Formula; Space group; Method; Result
cubic MnPd7 (110); Fm-3m; DFT (r2SCAN); surface energy σ 1.78 J/m2
tetragonal LiHg22Cd8CmS32; P-42m; hybrid DFT (HSE06); theoretical band gap 1.07 eV